Computed values

Cd4TeSe3 [Pmm2], Na on Cd's site
functional: the study of a defect (r2SCAN+rVV10, along one configuration coordinate)
defect Huang-Rhys factor S: 24.8
room-temperature spectral width of the acceptor emission: 0.31 eV

In₂BiSe₄I (001) [#62]
functional: r2SCAN+rVV10
surface energy σ: 0.24 J/m2